formula, space group, case, method, remark, result
monoclinic ZrO2, P21/c, "Ga on Zr's site next to N on O's site, charge +1, spin 1/2, on the O site with 3 Zr at a mean 2.09 Å, about C1 symmetry, nucleus: O with 3 Zr at 2.03 to 2.19 Å, 2.84 Å from the atom with the most spin", DD-PBE0 on HSE06 geometries, this charge is never the stable one, ¹⁷O isotropic hyperfine coupling constant -6.25 MHz; ¹⁷O dipolar hyperfine coupling T (A∥ = a_iso + 2T) -3.33 MHz; ¹⁷O CQ 0.78 MHz; Voronoi spin population of the atom 0.019 electrons
monoclinic HfO2, P21/c, "Mg on Hf's site next to W on Hf's site, charge +1, spin 1/2, about C1 symmetry, nucleus: O with 1 Mg at 2.16 Å and 2 Hf at 2.17 to 2.24 Å, with the most spin", HSE06, this charge is never the stable one, ¹⁷O isotropic hyperfine coupling constant -45.1 MHz; ¹⁷O dipolar hyperfine coupling T (A∥ = a_iso + 2T) -128 MHz; ¹⁷O CQ -15.2 MHz; asymmetry of the EFG tensor 0.07; Voronoi spin population of the atom 0.881 electrons; s contribution to the site's PAW-sphere spin magnetisation 0.012 electrons
α-Al2O3, -, "nitrogen–zirconium defect pair (NO–ZrAl), charge +1, spin 1/2, about C1 symmetry, nucleus: O with 4 Al at 1.85 to 2.02 Å, 2.62 Å from the atom with the most spin", DD-PBE0 on HSE06 geometries, -, ¹⁷O isotropic hyperfine coupling constant -16.4 MHz; ¹⁷O dipolar hyperfine coupling T (A∥ = a_iso + 2T) -7.34 MHz; ¹⁷O CQ 2.31 MHz; Voronoi spin population of the atom 0.041 electrons